AuIr₂LuY₂Mg₃ (Amm2); optB88-vdW (remark: doubtful: it includes the strain energy of another functional's geometry); mixing energy relative to Mg₃Y₃Ir₂Au and Mg₃Lu₃Ir₂Au in the P6̄2m structure: 0.135 meV/atom